First-principles data

- Rh7Co2 (P-31m): optB86b-vdW (remark: not the ground state) DOS within ~0.2 eV of EF 1.546 states/eV per atom, spin polarization near the Fermi level 6.58 %, maximum atom-resolved spin moment 1.623 μB
- Nb2Au3(110) surface (I4/mmm), 6.1 Å slab: r2SCAN DOS within ~0.2 eV of EF 0.768 states/eV per atom
- PdNiAu6(100) surface (I4/mmm), 6.0 Å slab: r2SCAN DOS within ~0.2 eV of EF 0.400 states/eV per atom, spin polarization near the Fermi level -18.62 %, maximum atom-resolved spin moment 1.006 μB
- HfV2WN2(110) surface (P4mm), 8.7 Å slab: r2SCAN DOS within ~0.2 eV of EF 0.634 states/eV per atom
- CsCl-type LuCd: r²SCAN+SOC DOS within ~0.2 eV of EF 0.638 states/eV per atom, average vF 5.648 10⁵ m/s
- Zr4NbN4(100) surface (I4/m), 10.6 Å slab: HSE06 DOS within ~0.2 eV of EF 0.262 states/eV per atom
- V2Pd3 (Cmcm), (001) surface, 8.7 Å film: PBEsol DOS within ~0.2 eV of EF 1.221 states/eV per atom
- Ag2Zn8Ga(100) surface (C2/m), 6.7 Å slab: LDA DOS within ~0.2 eV of EF 0.265 states/eV per atom
- MnPt2Al(110) surface (P4/mmm), 8.0 Å slab: PBEsol+SOC (remark: not the ground state; doubtful) DOS within ~0.2 eV of EF 0.487 states/eV per atom
- ScNiAl(10-10) surface (P-62m), 5.9 Å slab: r2SCAN DOS within ~0.2 eV of EF 0.801 states/eV per atom
- NbTe5 (Cmcm), sheet, 2 layers: rVV10 DOS within ~0.2 eV of EF 0.508 states/eV per atom
- Ru2NiCuAl4(100) surface (I4mm), 10.0 Å slab: PBEsol DOS within ~0.2 eV of EF 0.548 states/eV per atom
- NdCuSi (P63/mmc): v2-sregTM DOS within ~0.2 eV of EF 0.550 states/eV per atom, spin polarization near the Fermi level 63.95 %, maximum atom-resolved spin moment 2.815 μB
- TiSnSe4 (C2/m), 2D sheet, 2 ML: r²SCAN+D3(BJ) DOS within ~0.2 eV of EF 0.211 states/eV per atom
- TiPt3Si6 (P3m1): HSE06 DOS within ~0.2 eV of EF 0.327 states/eV per atom
- Hf2Ta2C3 (R3m), (11-20) surface, 8.0 Å film: PBEsol DOS within ~0.2 eV of EF 0.616 states/eV per atom
- Zr2RuPd (P4/mmm): PBEsol DOS within ~0.2 eV of EF 0.820 states/eV per atom, average vF 4.261 10⁵ m/s, Voigt–Reuss–Hill shear modulus 45.45 GPa, Hill Young's modulus EH 125.4 GPa, elastic stiffness c11 245.9 GPa, elastic stiffness c12 131.0 GPa
- LuPtAl (Pnma), (100) surface, 10.0 Å film: HSE06 (remark: doubtful) DOS within ~0.2 eV of EF 0.445 states/eV per atom
- V8Co(110) surface (I4/mmm), 6.2 Å slab: LDA DOS within ~0.2 eV of EF 1.506 states/eV per atom
- Hf4VC5, (001)-oriented slab, approx. thickness: 11 Å, orientation: {100} (parent cubic basis), substitution: B for outermost C: HSE06 (remark: doubtful) DOS within ~0.2 eV of EF 0.305 states/eV per atom
- CrB-type manganese monoboride(100) surface, 8.7 Å slab: PBEsol+SOC DOS within ~0.2 eV of EF 0.749 states/eV per atom, maximum atom-resolved spin moment 3.118 μB, magnitude of the largest atomic orbital magnetic moment 0.015 μB
- ScPtAg (P4/nmm), (001) surface, 8.7 Å film: rev-vdW-DF2 DOS within ~0.2 eV of EF 0.657 states/eV per atom
- YRhSb(110) surface (F-43m), 9.1 Å slab: AM05 DOS within ~0.2 eV of EF 0.741 states/eV per atom
- Fe5Ga (C2/m), (100) surface, 3.4 Å film: r2SCAN DOS within ~0.2 eV of EF 0.669 states/eV per atom, maximum atom-resolved spin moment 3.042 μB